dissociation of adsorbed HCOOH into adsorbed CHOH and O on CH3-precovered Ru(0001) (5.9 CH3 per nm²), periodic surface cell of 1.02 square nanometres | harmonic transition-state theory on optB88-vdW//rev-vdW-DF2 (remark: the same calculation in rev-vdW-DF2 missed its lab check on clean surfaces' barriers) | log10 of the forward rate coefficient in s⁻¹ at 200 °C 2.0 | log10 of the forward rate coefficient in s⁻¹ at 300 °C 3.7 | log10 of the forward rate coefficient in s⁻¹ at 400 °C 5.0
the reaction Rh(CH2CHCH2)3* → Rh(CH2CHCH2)2(CH2CHCH)* + H* on Rh(111) | harmonic transition-state theory on optB88-vdW//rev-vdW-DF2 (remark: the same calculation in rev-vdW-DF2 missed its lab check on barriers; the barrier may be far too high, as the path may not begin at the reactant's lowest pose; it probably has a faster way to split) | log10 of the forward rate coefficient in s⁻¹ at 200 °C 1.5 | log10 of the forward rate coefficient in s⁻¹ at 300 °C 3.6 | log10 of the forward rate coefficient in s⁻¹ at 400 °C 5.1